DFT results

MoI3 [P63/mcm] was studied in r²SCAN+U+rVV10 shifted to the HSE06 gap, where its n_o(589 nm) equals 2.44 and its refractive index at 589 nm for light polarized along c equals 2.61.
orthorhombic Co6Cu2Sr7BaO24 [Amm2, orthorhombic] was studied in r²SCAN+U, where its calculated bandgap equals 0.00 eV.
Within r²SCAN+rVV10, orthorhombic Pd2Sr2Sb3 [Cmcm, orthorhombic] is found to have an imaginary dielectric function ε_2 (interband only) at 0.5 eV of 29, an imaginary dielectric function ε_2 (interband only) at 0.75 eV of 26, an imaginary dielectric function ε_2 (interband only) at 1 eV of 25, an imaginary dielectric function ε_2 (interband only) at 1.25 eV of 24, an imaginary dielectric function ε_2 (interband only) at 1.5 eV of 24 and an imaginary dielectric function ε_2 (interband only) at 2 eV of 13.
Within r2SCAN, orthorhombic La4As2O3S6 [Iba2, orthorhombic] is found to have an As 4p electron count per atom (filled states) of 2.4, an As 4p-band center vs. VBM (occupied states) of -3.44 eV, an O 2p electron count per atom (filled states) of 4.7, an O 2p-band center vs. VBM (occupied states) of -2.80 eV, a S 3p electron count per atom (filled states) of 4.5 and a S 3p-band center vs. VBM (occupied states) of -2.13 eV.
rhombohedral EuRbFr2Cl6 [R-3m, rhombohedral] was studied in r²SCAN+rVV10, where its m_e* in the ab plane equals 23 m_0 and its effective electron mass in the c direction equals 16 m_0.
Within r2SCAN, rhombohedral U3ScCs2O12 [R-3m, rhombohedral] is found to have a worst-axis ρ_0λ of 97.2 ×10⁻¹⁶ Ω m².
Within r2SCAN, Sc6Ag5Sn [Immm] is found to have an unscreened intraband plasma energy of 3.63 eV, a minimum unscreened plasma energy over polarizations of 2.99 eV, a ħω of the lowest plasmon of 11.38 eV, a plasmonic quality factor −ε_1/ε_2 at 633 nm of 0.06, a percentage of solar radiation absorbed by an opaque slab of 47 % and a luminous transmittance T_lum for a 10 nm thin film of 42 %.
Within r2SCAN, Y2Ni3Al5 [Cmc21] is found to have an imaginary dielectric function ε_2 (interband only) at 0.5 eV of 84, an imaginary dielectric function ε_2 (interband only) at 0.75 eV of 50, an imaginary dielectric function ε_2 (interband only) at 1 eV of 38, an imaginary dielectric function ε_2 (interband only) at 1.25 eV of 26, an imaginary dielectric function ε_2 (interband only) at 1.5 eV of 20 and an imaginary dielectric function ε_2 (interband only) at 2 eV of 19.